With DFT-r2SCAN, we obtain for a (001)-oriented AlCu surface [C2/m, no. 12] (outermost layer Cu, subsurface Al) a tensile surface stress averaged over directions of 2.6 N/m.
Calculations on the (110) surface of Heusler Ni2ZrIn [Fm-3m] (ending in Ni2ZrIn over Ni2ZrIn) with DFT-r2SCAN yield a tensile surface stress averaged over directions of 2.6 N/m.
Calculations on the (100) surface of pyrite-type MgTe2 [Pa-3] (ending in Te over Mg) with r²SCAN+rVV10 yield a tensile surface stress averaged over directions of 0.8 N/m.
Calculations on a (110)-oriented Sc3Se2Si surface [C2/c, no. 15] (outermost layer a half layer of Sc, subsurface Se) with DFT-r2SCAN yield a tensile surface stress averaged over directions of 0.3 N/m.
Calculations on a (011)-oriented τ7-Al3Fe2Si3 surface (outermost layer Si, subsurface Si and Fe3Al4Si) with DFT-r2SCAN yield a tensile surface stress averaged over directions of 0.7 N/m.
With DFT-r2SCAN, we obtain for a (11-20)-oriented Cl12NiSc7 surface [R-3, no. 148] (outermost layer Cl, subsurface Cl and Cl) a tensile surface stress averaged over directions of 0.0 N/m.
Calculations on the (11-20) surface of Ca3Ir(CN)3 [P63/m] (ending in N (out of CN) over Ca (out of CaC), N, C (out of CaC), Ca, C (out of CN) and CaN) with DFT-r2SCAN yield a tensile surface stress averaged over directions of 0.9 N/m.
Calculations on a (10-12)-oriented CuPSr surface [P63/mmc, no. 194] (outermost layer CuP, subsurface 2 Sr) with DFT-r2SCAN yield a tensile surface stress averaged over directions of 0.1 N/m.
Calculations on the (10-10) surface of YbCuPb [P63/mmc] (ending in CuPb over 2 Yb) with DFT-r2SCAN yield a tensile surface stress averaged over directions of 1.7 N/m.
With r²SCAN+rVV10, we obtain for a (100)-oriented Sb2Se3 surface [P21/m, no. 11] (outermost layer Se, subsurface SbSe) a tensile surface stress averaged over directions of 0.3 N/m.
Calculations on a (110)-oriented AlN4Ti3 surface [Pm-3m, no. 221] (outermost layer a half layer of Ti2N2, subsurface AlTiN2) with DFT-r2SCAN yield a tensile surface stress averaged over directions of 2.1 N/m.
With r²SCAN+rVV10, we obtain for the (101) surface of TaTe2 [C2/m] (ending in Te over Te, Ta, Te and Ta) a tensile surface stress averaged over directions of 0.4 N/m.
Calculations on a (10-10)-oriented Ca3Cu2Mg2Sb4 surface [P-3m1, no. 164] (outermost layer a half layer of Ca, subsurface MgCuSb2) with r²SCAN+rVV10 yield a tensile surface stress averaged over directions of 0.1 N/m.
Calculations on a (111)-oriented Ir2NbRh surface [P4/mmm, no. 123] (outermost layer Ir2NbRh, subsurface Ir2NbRh) with DFT-r2SCAN yield a tensile surface stress averaged over directions of 2.7 N/m.
With DFT-r2SCAN, we obtain for a (10-1)-oriented Ag3O4P surface [C2/c, no. 15] (outermost layer a half layer of Ag, subsurface O) a tensile surface stress averaged over directions of 0.1 N/m.
Calculations on a (10-11)-oriented OSc2Zr surface [P63/mmc, no. 194] (outermost layer a half layer of O, subsurface Zr) with DFT-r2SCAN yield a tensile surface stress averaged over directions of 0.8 N/m.
With DFT-r2SCAN, we obtain for the (101) surface of LiCa2InGe2 [Pnma] (ending in Li over LiGe) a tensile surface stress averaged over directions of 0.3 N/m.
With DFT-r2SCAN, we obtain for the (011) surface of W2CoB2 [Immm] (ending in half a plane of Co over WB) a tensile surface stress averaged over directions of 4.2 N/m.
With DFT-r2SCAN, we obtain for the (10-10) surface of Mg5Rh2 [P63/mmc] (ending in half a plane of Mg over Mg) a tensile surface stress averaged over directions of 1.6 N/m.
With DFT-r2SCAN, we obtain for a (100)-oriented tetragonal Si3W5 surface (outermost layer W, subsurface Si) a tensile surface stress averaged over directions of 3.0 N/m.
Calculations on the (110) surface of Ca4IrGa [C2/c] (ending in CaGa over Ca) with DFT-r2SCAN yield a tensile surface stress averaged over directions of 0.0 N/m.
Calculations on a (001)-oriented B2BaMg2O6 surface [P-1, no. 2] (outermost layer a half layer of Ba, subsurface O) with DFT-r2SCAN yield a tensile surface stress averaged over directions of -0.6 N/m.
Calculations on a (10-10)-oriented Al3Ge2PtSc3 surface [P-62m, no. 189] (outermost layer Sc, subsurface Ge) with DFT-r2SCAN yield a tensile surface stress averaged over directions of 1.5 N/m.
Calculations on a (110)-oriented Cu4MnSn surface [F-43m, no. 216] (outermost layer a half layer of Cu, subsurface MnCu2Sn) with DFT-r2SCAN yield a tensile surface stress averaged over directions of 1.2 N/m.
Calculations on the (100) surface of Mn2GeS4 [Pnma] (ending in Mn over 2 S) with DFT-r2SCAN yield a tensile surface stress averaged over directions of -0.9 N/m.
Calculations on a (114)-oriented CoMn3 surface [I4/mmm, no. 139] (outermost layer CoMn3, subsurface CoMn3) with DFT-r2SCAN yield a tensile surface stress averaged over directions of 0.6 N/m.
Calculations on a (111)-oriented B6Ba surface [Pm-3m, no. 221] (outermost layer 3 B, subsurface Ba) with DFT-r2SCAN yield a tensile surface stress averaged over directions of 0.7 N/m.
Calculations on a (201)-oriented B2CY surface [Pbam, no. 55] (outermost layer B, subsurface B and Y) with DFT-r2SCAN yield a tensile surface stress averaged over directions of 0.4 N/m.
Calculations on the (01-11) surface of Pd2In3 [P-3m1] (ending in In over Pd) with DFT-r2SCAN yield a tensile surface stress averaged over directions of 1.1 N/m.
With DFT-r2SCAN, we obtain for a (111)-oriented HfNi2Pt surface [P4/mmm, no. 123] (outermost layer HfNi2Pt, subsurface HfNi2Pt) a tensile surface stress averaged over directions of 3.0 N/m.
Calculations on a (100)-oriented C2LaNi surface [Amm2, no. 38] (outermost layer a half layer of La, subsurface NiC2) with DFT-r2SCAN yield a tensile surface stress averaged over directions of 1.3 N/m.
With DFT-r2SCAN, we obtain for a (110)-oriented perovskite-type BRh3Tm surface (outermost layer a half layer of Rh, subsurface TmRhB) a tensile surface stress averaged over directions of 2.1 N/m.